PBE+D3(BJ) gives MgCd₂Cl₆ [P3̄1m] a conduction-band effective mass of 0.40 m_0.
HSE06@PBE predicts that the (001) surface of Na2S [Pnma] (8.3 Å film) has an ionization potential (IP) of 4.53 eV.
MACE-MPA-0 (machine-learned potential) predicts that ordered Al₀.₅In₀.₅GaO₃ [R3] has a mean atomic volume of 10.4 Å³/atom.
DFT-PBEsol gives the ordered Sn₀.₅Ge₀.₅Te(010) surface [Cm] (6.4-Å-thick slab) a calculated bandgap of 0.27 eV.
DFT-PBE gives the (11-20) surface of CuPt-ordered InGaP2 [R3m] (4.1 Å film) a mean NN distance of 2.369 Å, a film thickness (nucleus to nucleus) of 2.666 Å and a shortest interatomic contact of 2.310 Å.
PBE+D3(BJ) gives ordered CuSe₀.₅Te₀.₅ [Pmm2] a density of states within about 0.2 eV of the Fermi energy of 0.446 states/eV per atom and an avg. Fermi velocity vF of 5.251 10⁵ m/s.
DFT (LDA) gives the niobium monoarsenide(110) surface [I4₁md] (4.8-Å-thick slab) a surface energy σ of 1.94 J/m2.
DFT-PBEsol gives the LaNiSnH₂(112̄0) surface [P6₃/mmc] (8.9-Å-thick slab) a density of states within about 0.2 eV of the Fermi energy of 0.547 states/eV per atom.